DFT results

At the DFT (r2SCAN) level, Zr4CrN5 (R-3m) shows a net magnetization of 0.2 μ_B/atom.